DFT results

Crystal, Space group, Case, Theory, Result
AuGaAl, F-43m, "+4.5% biaxial strain in the (001) plane, other dimensions held", PBEsol, nearest-neighbor distance averaged over all atoms 2.686 Å; shortest center-to-vertex distance in the Ga coordination polyhedron 2.686 Å; longest Ga–X distance (X = first-shell neighbor) 2.686 Å
HfZrS4, -, "2D sheet, +1% biaxial strain in its plane", LDA, nearest-neighbor distance averaged over all atoms 2.527 Å; distance between the outermost atomic planes 2.857 Å; shortest center-to-vertex distance in the Hf coordination polyhedron 2.520 Å; longest Hf–X distance (X = first-shell neighbor) 2.527 Å
HgGeCl6, -, sheet, PBEsol, nearest-neighbor distance averaged over all atoms 2.356 Å; distance between the outermost atomic planes 2.737 Å; length of lattice vector a 6.423 Å; mean Hg-site bond distance (CN = 6) 2.662 Å
MgBrI, P3m1, "+1.6% uniaxial strain along [11-20], other dimensions held", PBE+D3(BJ), nearest-neighbor distance averaged over all atoms 2.764 Å; shortest center-to-vertex distance in the I coordination polyhedron 2.875 Å; longest I–X distance (X = first-shell neighbor) 2.892 Å
Hf2TiNiSi4, Pm, +5.4% shear strain between [100] and [010], r2SCAN, nearest-neighbor distance averaged over all atoms 2.414 Å; shortest center-to-vertex distance in the Ni coordination polyhedron 2.215 Å; longest Ni–X distance (X = first-shell neighbor) 2.283 Å
Sr6SiGeO2, Imm2, on the lattice of Ca6SiGeO2, PBE, nearest-neighbor distance averaged over all atoms 2.508 Å; mean Sr-site bond distance (CN = 2) 2.392 Å
Mo3WTe8, Imm2, "+2% biaxial strain in the (010) plane, other dimensions held", r2SCAN+rVV10, nearest-neighbor distance averaged over all atoms 2.739 Å; shortest center-to-vertex distance in the Te coordination polyhedron 2.737 Å; longest Te–X distance (X = first-shell neighbor) 2.743 Å
L12 PtNi3, -, on the lattice of PtCu3, PBE, nearest-neighbor distance averaged over all atoms 2.636 Å; mean Ni-site bond distance (CN = 12) 2.636 Å
HfTaMoC3, P-3m1, "-2.25% uniaxial strain along [11-20], other dimensions held", r2SCAN, nearest-neighbor distance averaged over all atoms 2.200 Å; shortest center-to-vertex distance in the Ta coordination polyhedron 2.206 Å; longest Ta–X distance (X = first-shell neighbor) 2.234 Å
Tl2Ba2CuO6, I4/mmm, "+2.25% biaxial strain in the (100) plane, other dimensions held", PBE, nearest-neighbor distance averaged over all atoms 2.151 Å; shortest center-to-vertex distance in the Cu coordination polyhedron 1.953 Å; longest Cu–X distance (X = first-shell neighbor) 1.997 Å
Ga2NAs, P-4m2, +3.38% shear strain between [100] and [001], PBEsol, nearest-neighbor distance averaged over all atoms 2.127 Å; shortest center-to-vertex distance in the As coordination polyhedron 2.353 Å; longest As–X distance (X = first-shell neighbor) 2.385 Å
Mn2PCl, P-6m2, on the lattice of Mn2AsCl, PBE, nearest-neighbor distance averaged over all atoms 2.602 Å; mean P-site bond distance (CN = 6) 2.506 Å